1. praseodymium rhodium silicide PrRh2Si2 (I4/mmm), (100) surface plane, 6.1 Å film: PBEsol surface energy σ 2.00 J m-2
2. lead telluride Pb8Te (I4/mmm), (001) surface plane, 5.0 Å film: PET-MAD-S 1.6 (machine-learned potential) surface energy σ 0.19 J m-2
3. cadmium tin sulfide CdSnS2 (P63mc), (10-10) surface plane, 14.1 Å film: r²SCAN+SOC (remark: doubtful: it includes the strain energy of another functional's geometry) surface energy σ 0.13 J m-2
4. ZrAg5 (P4/mmm), (110) surface, 8.3 Å film: PBEsol surface energy σ 1.32 J m-2
5. Sr-Ga compound SrGa5 (P6/mmm), (11-20) surface plane, 11.4 Å film: r²SCAN+SOC (remark: doubtful: it includes the strain energy of another functional's geometry) surface energy σ 0.66 J m-2
6. (010)-oriented Rh2O3(II)-type gallium(III) oxide surface, 10.0 Å film: r²SCAN+D3(BJ)-ATM surface energy σ 1.92 J m-2
7. barium ruthenium iridium germanide BaRuIrGe2 (I-4m2), (100) surface plane, 8.5 Å film: HSE06 (remark: doubtful: it includes the strain energy of another functional's geometry) surface energy σ 1.42 J m-2
8. magnesium nickel silicide MgNiSi (Pnma), (110) surface plane, 10.1 Å film: PBEsol surface energy σ 1.83 J m-2
9. (100)-oriented KNaMoO2F4 surface (P4/nmm), 12.0 Å film: PBEsol (remark: doubtful: the cells may differ in a second way, such as a distortion that only some of them made, so their differences needn't come from the stated change) surface energy σ 0.08 J m-2
10. scandium bismuth oxide Sc2BiO (P4/nmm), (100) surface plane, 10.5 Å film: r²SCAN+rVV10 surface energy σ 1.18 J m-2
11. (010)-oriented La6NO5 surface (C2/m), 5.4 Å film: MACE-MPA-0 (machine-learned potential) surface energy σ 1.10 J m-2
12. potassium rhodium phosphide KRh2P2 (I4/mmm), (101) surface plane, 11.1 Å film: r²SCAN+SOC surface energy σ 1.03 J m-2
13. barium zirconium tungsten nitride BaZrWN4 (P21/m), (100) surface plane, 10.9 Å film: HSE12s (remark: doubtful: it includes the strain energy of another functional's geometry) surface energy σ 0.95 J m-2
14. LaFeAl4 (Pmma), (001) surface, 6.9 Å film: r²SCAN+SOC surface energy σ 1.04 J m-2
15. CaO2 (calcium peroxide) (Pna21), (100) surface plane, 10.5 Å film: HSE06 surface energy σ 1.20 J m-2
16. TlGeSbBr6 (P312), (11-20) surface, 14.3 Å film: N12 (remark: doubtful: it includes the strain energy of another functional's geometry) surface energy σ 0.02 J m-2
17. NbCrN (P4/nmm), (110) surface, 8.5 Å film: optB88-vdW (remark: doubtful: it includes the strain energy of another functional's geometry) surface energy σ 2.27 J m-2
18. AcOCl (actinium oxychloride) (P4/nmm), (100) surface plane, 4.2 Å film: PBEsol surface energy σ 0.57 J m-2
19. Pt-Zn-Ga compound Pt4Zn3Ga (I4/mmm), (100) surface plane, 4.0 Å film: PBEsol surface energy σ 1.78 J m-2
20. Fe-Co compound FeCo3 (R-3m), (11-20) surface plane, 3.7 Å film: MEAM (force field) surface energy σ 2.21 J m-2
21. hafnium iron boride HfFeB4 (Cmmm), (110) surface plane, 11.1 Å film: GAM surface energy σ 3.57 J m-2
22. Ba-Sr-Pd-Ag compound BaSrPdAg (F-43m), (110) surface plane, 16.2 Å film: LDA (remark: doubtful: it includes the strain energy of another functional's geometry) surface energy σ 0.56 J m-2
23. PtAu3In2 (C2/m), (100) surface, 6.3 Å film: PBEsol surface energy σ 0.98 J m-2
24. Ta-Mo compound TaMo (Pmmm), (110) surface plane, 11.7 Å film: LDA (remark: doubtful: it includes the strain energy of another functional's geometry) surface energy σ 3.49 J m-2